DFT results

Ca₄HfSi₄O₁₄·5H₂O (P1)
functional: r2SCAN+rVV10
theoretical band-gap energy: 4.61 eV

Fe₆NiIr₃ (R3m)
functional: r2SCAN
compression modulus: 219 GPa

Fe₂OsO₆ (Pbcn)
functional: r2SCAN+U
maximum local magnetic moment: 3.90 μB
saturation magnetic polarisation Js: 0.00 T
absolute value of the spin polarization at EF: 0.00 %
ferromagnetic stabilization energy relative to the lowest competing magnetic order: -49 meV per magnetic atom

ZrO₂ (zirconium(IV) oxide) (P2₁/m)
functional: r2SCAN+rVV10
net magnetic moment μ: 0.00 μB/atom

Ta₂Mo₂C₃(011̄8) slab (R3̄m)
functional: r2SCAN
workfunction: 3.81 eV

CsTaTe₃ (P6₃mc)
functional: HSEsol
enthalpy of formation: -0.71 eV/atom

B3 silver monobromide
functional: r2SCAN
largest e33 over all crystal orientations: 0.37 C/m²
maximum longitudinal piezoelectric voltage coefficient: 556.8 mV m/N
dh: 0.0 pC/N
max. k_t²: 6.0 %
largest squared coupling factor of the thickness-shear mode: 30.7 %
largest thin-film transverse piezoelectric coefficient e31,f: 0.48 C/m²

NiSc₂O₄ (P1̄)
functional: r2SCAN+U
volume: 11.0 Å³/atom

HgSiSF₆ (P1̄)
functional: HSE06
theoretical smallest direct gap: 1.92 eV
theoretical Eg (with SOC): 1.91 eV

Ba₂Mn₂Ni₈Be₅SiAs₄ (I4/mmm)
functional: r2SCAN
remark: the magnetic order is undecided
maximum local magnetic moment: 3.67 μB
saturation magnetic polarisation Js: 0.06 T
absolute value of the spin polarization at EF: 5 %
ferromagnetic stabilization energy relative to the lowest competing magnetic order: -505 meV per magnetic atom

V3W2C3 (I4/mmm)
functional: PBEsol
volume: 10.7 Å³/atom

SrZr₂O₅ (P2/m), spin-paired calculation
functional: r2SCAN
crystal density: 4.81 g cm⁻³
cohesive energy per atom: 6.81 eV/atom
total DOS at the Fermi energy: 0.188 per eV per atom

Zr₂VAl₃ (R3̄m)
functional: r2SCAN
compression modulus: 119 GPa

Y4MnN5 (P-1)
functional: r2SCAN
volume: 13.8 Å³/atom

CaMnBeP₂ (P2₁/m)
functional: r2SCAN
compression modulus: 73 GPa

Nb₃MnP₄ (Pnnm)
functional: r2SCAN+rVV10
enthalpy of formation: -0.89 eV/atom

Ni(BF₄)F₂ (P1̄)
functional: r2SCAN+U
maximum local magnetic moment: 1.05 μB
saturation magnetic polarisation Js: 0.00 T
ferromagnetic stabilization energy relative to the lowest competing magnetic order: -1 meV per magnetic atom

BaCr₂SnS₅ (P1̄)
functional: r2SCAN
remark: the magnetic order is undecided
maximum local magnetic moment: 2.80 μB
saturation magnetic polarisation Js: 0.16 T
ferromagnetic stabilization energy relative to the lowest competing magnetic order: -2 meV per magnetic atom

Y₂Sc₂ZrP₃ (P2₁/m)
functional: r2SCAN
crystal density: 4.64 g cm⁻³
energy above the convex hull of competing phases: 74 meV per atom
cohesive energy per atom: 5.33 eV/atom
total DOS at the Fermi energy: 0.58 per eV per atom

KCuFeO₂F₂ (P4/nmm)
functional: r2SCAN+U
compression modulus: 73 GPa

Cr3SiTe4 (Cmmm), no spin
functional: r2SCAN
enthalpy of formation: 0.27 eV/atom

BiMnInTe₄ (P3m1)
functional: r2SCAN+rVV10
theoretical band-gap energy: 0.78 eV

Cr2VO5 (P2/c)
functional: r2SCAN+U
crystal density: 4.86 g cm⁻³
energy above the convex hull of competing phases: 23 meV per atom

Co₂MnSi (Imm2)
functional: r2SCAN
maximum local magnetic moment: 3.18 μB
saturation magnetic polarisation Js: 1.56 T
absolute value of the spin polarization at EF: 31 %
ferromagnetic stabilization energy relative to the lowest competing magnetic order: 33 meV per magnetic atom
experimental value: Co2MnSi (Fm-3m): saturation magnetisation = 1.282 T (bulk); Co2MnSi (Heusler, Fm-3m): ordered moment = 3.57 μB (for Mn)